* Ce₂Ru₂Zn (space group Immm): PBEsol calculated band-gap energy 0.0 eV